PBEsol ΔSCF on r2SCAN+rVV10 geometries gives a surface In atom (bonded to 5 O, and to I of the adsorbate; 1.0 Å below the adsorbate-free surface's top heavy atom) beside reacted SiH2I2 (split into H2ISi (on O) and I (on In)) on bare (111) slab of bixbyite-phase In2O3 (0.56 nm⁻² coverage) (remark: its lab check passed, but had no case like this; other products may be lower) a ΔBE(In 3d5/2) vs. the substrate peak of 0.17 eV.